AlC<sub>3</sub>Ta<sub>4</sub> MAX phase | DFT (PBE) | calculated E<sub>g</sub>: 0.00 eV [observed: band gap = 0 eV (β, metallic, no gap)]
barium bismuth sulfide (BaBi<sub>2</sub>S<sub>4</sub>) (Cmc2<sub>1</sub>) | DFT (PBE) | calculated E<sub>g</sub>: 1.06 eV